WMo5N3 (space group No. 156), (0001)-plane biaxial strain: +3% / OFR2 / DOS within ~0.2 eV of E_F 0.637 states/eV per atom
WIn2OF5 (space group I4mm), at 6 GPa / r2SCAN+rVV10 / DOS within ~0.2 eV of E_F 0.594 states/eV per atom
ε-Fe2N-type W2C, (11-20) plane strained biaxially by +2%, remaining dimensions unchanged / LDA / DOS within ~0.2 eV of E_F 0.618 states/eV per atom
Nb3B4 (space group No. 71) / PBEsol / DOS within ~0.2 eV of E_F 0.288 states/eV per atom / isotropic shear modulus μ (Hill approximation) 217.8 GPa / Hill Young's modulus E_H 522.1 GPa / ν (Hill average) 0.199 / v_L (polycrystal) 8.834 km/s / S-wave velocity of the polycrystalline material 5.418 km/s
Sc2HfTiRu2Co2 (space group No. 99), [001], [110] shear strain component = +2.25% / r²SCAN / DOS within ~0.2 eV of E_F 0.392 states/eV per atom / electron spin polarization in an energy window around E_F 38.93 % / maximum local spin moment 1.240 μ_B / energy relative to the unstrained structure 1.627 meV per atom / shear stress component 1.552 GPa
ZrTlAl2 (space group P4/mmm) / r2SCAN+rVV10 / DOS within ~0.2 eV of E_F 0.521 states/eV per atom
SrZnSi (space group No. 187), at the lattice parameters of LaZnSi / r²SCAN / DOS within ~0.2 eV of E_F 0.305 states/eV per atom / Fermi velocity averaged over the Fermi surface 3.938 10⁵ m/s / isotropic shear modulus μ (Hill approximation) 47.79 GPa / Hill Young's modulus E_H 116.1 GPa / single-crystal elastic constant C11 153.2 GPa / single-crystal elastic constant C12 34.15 GPa
Pt2Fe5Pd (space group No. 44) / HSE06 / DOS within ~0.2 eV of E_F 0.388 states/eV per atom / electron spin polarization in an energy window around E_F -36.15 % / maximum local spin moment 3.317 μ_B
ZnMnO2F2 (space group No. 65) / LDA / DOS within ~0.2 eV of E_F 0.510 states/eV per atom / electron spin polarization in an energy window around E_F 97.88 % / maximum local spin moment 3.160 μ_B
AgSb (space group Cmcm) / LDA / DOS within ~0.2 eV of E_F 0.445 states/eV per atom / Fermi velocity averaged over the Fermi surface 9.614 10⁵ m/s
Ba2IrO6 (space group No. 225), (110)-plane biaxial strain: +4.5% / optB86b-vdW / DOS within ~0.2 eV of E_F 0.667 states/eV per atom
L12 NbCo3 (space group No. 221), uniaxial strain ∥ [001]: +0.8% / N12 / DOS within ~0.2 eV of E_F 1.006 states/eV per atom / Fermi velocity averaged over the Fermi surface 2.575 10⁵ m/s / energy relative to the unstrained structure 0.447 meV per atom / tension-positive uniaxial stress 2.078 GPa
NbPt3 (space group No. 59), (001)-plane biaxial strain: +1% / PBEsol / DOS within ~0.2 eV of E_F 0.601 states/eV per atom / energy relative to the unstrained structure 4.342 meV per atom / avg. in-plane stress (+ = tension) 4.556 GPa
WCo3Si5 (space group No. 119), (001)-plane biaxial strain: +1.6% / r²SCAN / DOS within ~0.2 eV of E_F 0.264 states/eV per atom / energy relative to the unstrained structure 6.400 meV per atom / avg. in-plane stress (+ = tension) 4.995 GPa
Fe2AgSe2 (space group I4/mmm) / PBEsol / DOS within ~0.2 eV of E_F 0.689 states/eV per atom / electron spin polarization in an energy window around E_F -17.93 % / maximum local spin moment 1.892 μ_B / MAE (positive for easy axis) 0.123 meV per atom / uniaxial magnetocrystalline anisotropy constant K_u (positive for easy axis) 1.193 MJ/m³ / orbital magnetic moment μ_L of the most magnetic species 0.053 μ_B
VRe7 (space group P4/mmm), on the lattice of VW7 / OFR2 / DOS within ~0.2 eV of E_F 0.939 states/eV per atom
Ni3AuSe (space group Pm-3m) / PBEsol / DOS within ~0.2 eV of E_F 0.591 states/eV per atom / single-crystal elastic constant C11 311.3 GPa / single-crystal elastic constant C12 37.27 GPa / single-crystal elastic constant C44 -13.27 GPa
PtAg3Cu4 (space group Pmm2), +1% biaxial strain in the (100) plane / r²SCAN / DOS within ~0.2 eV of E_F 0.230 states/eV per atom / energy relative to the unstrained structure 0.981 meV per atom / avg. in-plane stress (+ = tension) 1.154 GPa
NiCo3 (space group No. 123) / LDA / DOS within ~0.2 eV of E_F 1.466 states/eV per atom / electron spin polarization in an energy window around E_F -78.01 % / maximum local spin moment 1.683 μ_B
CdAsP (space group No. 5), under 0.5 GPa pressure / HSE06 / DOS within ~0.2 eV of E_F 0.236 states/eV per atom
Nb2SiC (space group No. 194), at the lattice parameters of Nb2AlC / r²SCAN / DOS within ~0.2 eV of E_F 0.542 states/eV per atom
CoPd2Zn (space group P4mm) / r²SCAN / DOS within ~0.2 eV of E_F 0.511 states/eV per atom / Fermi velocity averaged over the Fermi surface 4.460 10⁵ m/s / electron spin polarization in an energy window around E_F -27.36 % / maximum local spin moment 1.944 μ_B / orbital magnetic moment μ_L of the most magnetic species 0.094 μ_B
Zr2Cr2CN3 (space group No. 44), at the lattice parameters of Zr2Mo2CN3 / r²SCAN / DOS within ~0.2 eV of E_F 0.432 states/eV per atom / electron spin polarization in an energy window around E_F 43.02 % / maximum local spin moment 1.698 μ_B
YHfFe2CGe2 (space group No. 8), under 7.5 GPa pressure / r²SCAN / DOS within ~0.2 eV of E_F 0.451 states/eV per atom